[r2SCAN meta-GGA] V2Ni3 (Cmcm), (110) surface, 8.3 Å film: magnetization M = 0.31 μB/atom
[HSE06 hybrid DFT] cubic Li2MgSi (F-43m), neutral vacancy on the Li sublattice (V(Li)) (next to 4 Li and 4 Mg), simulation box of 64 atoms (remark: doubtful): total spin magnetic moment of the cell = 1 μ_B
[HISS] orthorhombic CoFeNi4 (Pmm2), (110) surface plane, film thickness 8.0 Å: density of electronic states g(E) within roughly 0.2 eV on either side of the Fermi level = 0.202 states/eV per atom, spin polarization ratio near the Fermi energy = 16.17 %, largest atomic spin magnetic moment = 3.390 μ_B
[SOGGA] tetragonal N8Ti3Zr5 (P4/mmm), Nb-for-Zr substitution (Nb(Zr)) (site 3 of 3), Nb doping level: 20%: density of electronic states g(E) within roughly 0.4 eV on either side of the Fermi level = 0.386 states/eV per atom
[r2SCAN meta-GGA] NaFeSe2O8 (C2/m): total spin magnetic moment of the cell = 15 μ_B, largest atomic spin magnetic moment = 4.150 μ_B
[DFT (PBEsol)] orthorhombic Co3Cu3Pt2 (Pmmm), neutral vacancy on the Pt sublattice (V(Pt)) (next to 4 Co and 8 Cu), simulation box of 32 atoms: density of electronic states g(E) within roughly 0.4 eV on either side of the Fermi level = 1.150 states/eV per atom, spin polarization ratio near the Fermi energy = -68.14 %, total spin magnetic moment of the cell = 23.99 μ_B, largest atomic spin magnetic moment = 1.829 μ_B
[HSE03] orthorhombic Pb3SeTe2 (Pmmn), (100) surface plane, film thickness 4.5 Å: computed lowest direct band-gap energy E_dir = 1.572 eV
[HLE16] orthorhombic AsCaNSr2 (Imma), C-for-As substitution (C(As)), substitution level 1/6: total spin magnetic moment of the cell = 1 μ_B, largest atomic spin magnetic moment = 0.840 μ_B
[r2SCAN meta-GGA] triclinic FeN4 (P-1), (110) surface plane, film thickness 5.3 Å: magnetization M = 0.54 μB/atom
[HSE06+D3(BJ)] trigonal Hf4PtSe6Te4 (P3m1): density of electronic states g(E) within roughly 0.4 eV on either side of the Fermi level = 0.131 states/eV per atom
[r2SCAN meta-GGA] hexagonal CdCuGd (P-62m), (10-10) surface plane, film thickness 12.8 Å: surface energy = 1.34 J m⁻²
[DFT (PBEsol)] rock-salt NY (Fm-3m), Br-for-N substitution (Br(N)), substitution level 1/16: computed energy gap between occupied and unoccupied states = 0.000 eV